rev-vdW-DF2 predicts that atomic sulfur incorporated interstitially just below the Al-terminated (110) facet of Al3Ti (S in its lowest-energy position at 2.15–5 Å depth, 1.4 atoms nm⁻²) (remark: metastable, as a structure with a displaced host atom lies over 1 eV lower) has a lowest of the three vibrational frequencies of S (host atoms fixed) of 231 1/cm, a median of the three sulfur vibration frequencies in the rigid-lattice approximation of 348 1/cm and a highest of the three S normal-mode frequencies in a rigid host of 477 1/cm. rev-vdW-DF2 gives the S adatom on the stepped Rh(211) surface (most favorable site, 1.4 S atoms nm⁻²) a lowest of the three vibrational frequencies of S (host atoms fixed) of 182 1/cm, a median of the three sulfur vibration frequencies in the rigid-lattice approximation of 218 1/cm and a highest of the three S normal-mode frequencies in a rigid host of 275 1/cm. rev-vdW-DF2 gives the S adatom on the ferromagnetic Ni(100) surface (most favorable site, 1.8 S atoms nm⁻²) a lowest of the three vibrational frequencies of S (host atoms fixed) of 239 1/cm, a median of the three sulfur vibration frequencies in the rigid-lattice approximation of 247 1/cm and a highest of the three S normal-mode frequencies in a rigid host of 283 1/cm.